monoclinic C₈H₆Br₂O₂ [P2₁/c] / r²SCAN+rVV10 / DOS effective mass m_d* of the conduction band 2.1 m_0 / electron effective density of states (Nc) at 300 K 7.4e+19 per cm³ / energy of the next conduction band above the lowest one 0.00 eV / hole effective mass m_p* 5.5 m_0 / hole density-of-states effective mass 7.4 m_0 / valence-band effective DOS at 300 K 5.1e+20 per cm³
monoclinic Ga₅Al₇ [C2/m] / r2SCAN / 450 nm reflectance 94 % / 550 nm reflectance 94 % / 633 nm reflectance 94 % / 650 nm reflectance 94 %
VZn [P21/m] / r2SCAN / ρλ product along the least favorable axis 61.3 ×10⁻¹⁶ Ω m²
DyTaO4 [C2/c] / r2SCAN / energy separation between the two highest valence bands 0.19 eV
Rb3UNp3S8 [R-3m] / r²SCAN+rVV10 / m_e* 9.00 m_0
tetragonal La₂Pt₅B [I4mm] / r2SCAN / colour parameter L* 78 / a* value -2 / CIE b* 9 / C*_ab 9
orthorhombic RbHg₂Se₂I [Cmcm] / r²SCAN+rVV10 / iodine electric field gradient (V_zz) 5.05 ×10²¹ V/m² / (V_xx − V_yy)/V_zz at the I site 0.46 / I NQCC (absolute value) 84.0 MHz / I NQR frequency ν_NQR (highest line) 24.3 MHz
orthorhombic Ag(NH₃)CN [Pbcm] / r²SCAN+rVV10 / m_e* 0.68 m_0